DFT results

Crystal & Case & Functional & Remark & ¹⁷O QCC (C_Q) [MHz] & EFG asymmetry parameter η \\
\hline
amorphous InGaZnO4 & O atom (bonded to 3 In and 1 Zn; 3.75 Å from the defect) at interstitial H (charge -1; as a hydroxyl; nearest metals Zn at 2.5 Å, Ga at 2.7 Å, Zn at 2.7 Å, In at 2.8 Å and Zn at 2.8 Å) & r2SCAN meta-GGA & such values missed their lab check; a learned potential made the glass; metals trap two of the electrons, and in HSE06 such forms are almost never as stable as charge +1; includes a lasting rearrangement of the glass; the sign means little, as η is near 1 & -3.92 & 0.93 \\